Simulation summary

rev-vdW-DF2 run on (101)-oriented alpha-cristobalite SiO2 with 4.9 Q3 Si-OH surface sites per nm², band of the torsion of OH bonded to Hf (one mode per cell) at the reacting site before the step Hf-O-H* + InMe3 → Hf-O-InMe2* + CH4 (earlier: HfCl4 binds at O-H and loses Cl as HCl, then H2O replaces the grafted group's Cl with OH, releasing HCl (three times)), 1.6 nm² cell (remark: not checked against measurements; less sure, as it couples to atoms that were held) finished: infrared intensity (per cell, field normal to the surface) = 18 km/mol